DFT results

- IrPdGe (space group #129), Zn on the Pd site, 1 of 8 replaced: PBEsol unit cell dimension a 3.895 Å, unit-cell edge length c 6.112 Å, mean nearest-neighbor distance d_NN of the dopant site 2.419 Å, volume change per atom 0.628 %
- TiWC (space group P3m1), (11-20) surface, 6.0 Å film: PBE (remark: doubtful: it includes the strain energy of another functional's geometry) E_surf 3.36 J m⁻²
- rutile GeO2 (space group P42/mnm), (100) surface, 6.6 Å film: SevenNet-0+D3(BJ) (machine-learned potential) E_surf 1.15 J m⁻²
- indium metal (space group #139), (001) face, film thickness 13.6 Å: r²SCAN+D3(BJ) electronic density of states near the Fermi level (within about 0.2 eV) 0.407 states/eV per atom
- Zn₆P₃ICl₂, ultrathin sheet: PET-OMat-S+D3(BJ) (machine-learned potential) enthalpy of formation -0.38 eV per atom
- Ca2N, (11-20) film, about 9 Å thick, with Ba for the outermost Ca: PBEsol avg. NN distance r_NN 2.351 Å, out-of-plane distance between the outermost atoms 7.764 Å
- MgPb3 (space group P-6m2): PBEsol electronic density of states near the Fermi level (within about 0.2 eV) 0.491 states/eV per atom, average v_F 10.70 10⁵ m/s
- ordered Ba₀.₅Sr₀.₅Hf₀.₅Zr₀.₅O₃ (space group #10): PBE orientationally averaged effective hole mass (harmonic average) 1.280 m₀